* Cs2KInF6:Cr³⁺ at 8 GPa: VASP and PySCF (embedded CASSCF) ²E_g energy level 2.444 eV, ⁴A_2g → ⁴T_2g absorption peak 1.849 eV, Stokes shift of the ⁴T_2 state 0.307 eV, emitted photon energy 1.542 eV
* Ca26CuS27 (space group I4/mmm): DFT (r2SCAN) (remark: the magnetic order is undecided) maximum atomic magnetic moment μ_max 0.47 μ_B, magnetisation μ0M 0.01 T